With DFT (r2SCAN), we obtain for Ni6AgAuZn4 in I4/mmm a DOS near E_F (about ±0.4 eV) of 0.510 states/eV per atom.
With DFT (PBEsol), we obtain for Au₂Pd in Cmcm a DOS near E_F (about ±0.4 eV) of 0.388 states/eV per atom and an energy relative to the I4/mmm ordering of -15.72 meV/atom.
Calculations on Pt₃Ti₂S₃Se₇ in P3m1 with DFT (LDA) yield a DOS near E_F (about ±0.4 eV) of 0.293 states/eV per atom.
With DFT (r2SCAN), we obtain for ordered V₃Al₀.₅Ga₀.₅ in P-4m2 ((001)-plane biaxial strain: -1.5%) a DOS near E_F (about ±0.4 eV) of 1.180 states/eV per atom, a spin polarization P close to the Fermi level of -13.38 % and a maximum site-projected spin moment of 0.545 μ_B.